DFT-r2SCAN run on Pa3Co3Sb4 (I-43d), elements: metals finished: energy cost of the most favourable interchange of two atoms of different species = 4.99 eV
DFT-r2SCAN run on Y₂Ni₉B (P6/mmm), elements: metals finished: energy cost of the most favourable interchange of two atoms of different species = 1.76 eV
r2SCAN+rVV10 run on LiSrAs (P6₃/mmc), elements: metals finished: energy cost of the most favourable interchange of two atoms of different species = 1.77 eV
DFT-r2SCAN run on Ca₂Pd₃O₅ (Cmmm), elements: metals finished: energy cost of the most favourable interchange of two atoms of different species = 2.02 eV
DFT-r2SCAN run on YCo2B4 (Immm), elements: metals (remark: another defect is cheaper) finished: energy cost of the most favourable interchange of two atoms of different species = 2.25 eV
DFT-HSE06 run on Cu₂ZnGeO₄ (P2/c) finished: energy cost of the most favourable interchange of two atoms of different species = 0.99 eV
DFT-r2SCAN run on rhodium diarsenide (P2₁/c), elements: metals finished: energy cost of the most favourable interchange of two atoms of different species = 4.30 eV
DFT-r2SCAN run on ScMn₆Ge₆ (P6/mmm), elements: metals finished: energy cost of the most favourable interchange of two atoms of different species = 2.48 eV